Simulation summary

Calculations on the (100) Pa2GeO6 surface (space group Cc) with r2SCAN+rVV10 (remark: may be polar) yield a surface energy per unit area of 1.15 J m⁻².

With r2SCAN+rVV10, we obtain for Rb3AsSe3 (space group P213) a formation enthalpy of -1.07 eV per atom.

With DFT-r2SCAN, we obtain for MoIr (space group Pmma) an average vacancy-set energy of 3.08 eV.

Calculations on MgScReN4 (space group Pnma) with DFT-r2SCAN yield a density of 5.82 g/cm³ and an atomisation energy per atom of 5.60 eV per atom.

With r2SCAN+rVV10, we obtain for tungstic oxide (space group Pnma) a net magnetization of 0.00 Bohr magnetons per atom.

With DFT-r2SCAN, we obtain for CsIrAs2Se6 (space group C2/m) a splitting between the spin-up and spin-down conduction band minima of 0.00 eV, an energy separation to the next conduction band at the CBM of 0.57 eV, a smallest energy separation to the next band among states near the valence band maximum of 0.08 eV, a minimum eigenvalue of the hole effective-mass tensor of 0.89 m_e, a largest principal effective mass of holes of 1.52 m_e and a splitting between the spin-up and spin-down valence band maxima of 0.00 eV.

With DFT-r2SCAN, we obtain for Hf4Zr2Sn3N4 (space group P3m1) a B0 of 158 GPa.

With DFT-r2SCAN, we obtain for a neutral O vacancy (VO) in Pb2ZrO6 (space group Pbcn) a net magnetic moment of the vacancy supercell relative to the pristine supercell of 0.00 μB.